First-principles data

Within HSE12s, trigonal Ni2CuIn3 (space group P-3m1) (remark: without LO-TO splitting) is found to have a highest-frequency Γ mode without LO–TO splitting of 179 cm-1.
stannite Cu2ZnGeS4 (space group I-42m) (+0.8% uniaxial strain along [001]) was studied in HISS (remark: without LO-TO splitting), where its highest-frequency Γ mode without LO–TO splitting equals 407 cm-1.
tetragonal Mo4CuGa (space group I422) was studied in DFT (PBEsol) (remark: without LO-TO splitting), where its highest-frequency Γ mode without LO–TO splitting equals 319 cm-1.
orthorhombic PtRh2Zn (space group Cmmm) was studied in r2SCAN meta-GGA (remark: without LO-TO splitting), where its highest-frequency Γ mode without LO–TO splitting equals 241 cm-1.